DFT results

Task: estimate the r²SCAN+rVV10 result for perovskite-type CaTiO3 in which neodymium replaces 4 of the calcium atoms and aluminum replaces 4 of the titanium atoms in 8 formula units (one quasi-random cell, stress-free) (remark: not checked against measurements; the perovskite cell's tilts and polarity may come from its cation order).
Answer: total energy minus the combined energy of 0.5 CaTiO3 and 0.5 NdAlO3, each in the perovskite structure 75.5 meV per formula unit